Simulation summary

| Formula | Space group | Functional | Total magnetic moment per atom [μ_B/atom] |
|---|---|---|---|
| YNbF₆ | #166 | r2SCAN meta-GGA | 0.0 |